Simulation summary

Eu2GeMoO8 [I-4, tetragonal] | DFT (r2SCAN) | me* in the ab plane 7.5 mₑ